First-principles data

| Formula | Space group | System | Method | Result |
|---|---|---|---|---|
| monoclinic YbH$_6$P$_3$O$_6$(100) surface | No. 12 | outermost layer H, subsurface 2 H, H and P | r²SCAN+rVV10 | local magnetic moment of the topmost Yb atoms 0.95 μB |
| Fe3AlGe | R-3m | (01-12) surface, ending in FeAl over 2 Fe | r²SCAN | local magnetic moment of the topmost Fe atoms 2.70 μB |
| cubic AuMnSb(110) surface | No. 216 | outermost layer AuMnSb, subsurface AuMnSb | r²SCAN | local magnetic moment of the topmost Mn atoms 4.24 μB |
| CrCoSi | Pnma | (101) surface, ending in CrSi over Cr | r²SCAN | local magnetic moment of the topmost Cr atoms 3.05 μB; local magnetic moment of the topmost Co atoms 1.08 μB |
| tetragonal Al$_4$Co$_5$Mn(110) surface | No. 123 | outermost layer Al4Co5Mn, subsurface Al4Co5Mn | r²SCAN | local magnetic moment of the topmost Co atoms 1.36 μB; local magnetic moment of the topmost Mn atoms 3.57 μB |
| Co3CdN | Pm-3m | (110) surface, ending in half a plane of Co over CoCdN | r²SCAN | local magnetic moment of the topmost Co atoms 1.85 μB |
| rhombohedral Ni$_4$Co(10-11) surface | No. 166 | outermost layer a half-occupied layer of Co, subsurface Ni | r²SCAN | local magnetic moment of the topmost Co atoms 2.09 μB; local magnetic moment of the topmost Ni atoms 0.91 μB |
| tetragonal In$_5$Ti$_2$(100) surface | No. 127 | outermost layer a half-occupied layer of In, subsurface In and Ti | r²SCAN | local magnetic moment of the topmost Ti atoms 1.04 μB |
| tetragonal GaCo$_4$(110) surface | No. 87 | outermost layer a half-occupied layer of Ga, subsurface Co | r²SCAN | local magnetic moment of the topmost Co atoms 2.00 μB |
| rhombohedral CaFe$_2$O$_7$B$_2$(0001) surface | No. 155 | outermost layer a half-occupied layer of Ca, subsurface O$_3$B | r²SCAN+U | local magnetic moment of the topmost Fe atoms 3.69 μB |
| Co4Si | I4/m | (121) surface, ending in Co4Si over Co4Si | r²SCAN | local magnetic moment of the topmost Co atoms 1.79 μB |
| monoclinic VZrO$_4$(001) surface | No. 12 | outermost layer O, subsurface O and ZrV | r²SCAN+U | local magnetic moment of the topmost V atoms 0.70 μB |
| inverse spinel Al$_2$NiO$_4$(110) surface | No. 91 | outermost layer Al, subsurface 2 O | r²SCAN+U | local magnetic moment of the topmost Ni atoms 1.63 μB |
| tetragonal ordered Zr$_{2.5}$Ti$_{0.5}$Zn$_2$(101) surface | No. 123 | outermost layer ZrZn, subsurface ZrZn and ZrTi | r²SCAN | local magnetic moment of the topmost Ti atoms 1.35 μB |
| orthorhombic Bi$_2$CoO$_7$S(100) surface | No. 57 | outermost layer a half-occupied layer of O, subsurface S, a half-occupied layer of O and 2 O | r²SCAN+U+rVV10 | local magnetic moment of the topmost Co atoms 2.58 μB |
| tetragonal VH$_2$(101) surface | No. 139 | outermost layer H, subsurface V | r²SCAN | local magnetic moment of the topmost V atoms 1.68 μB |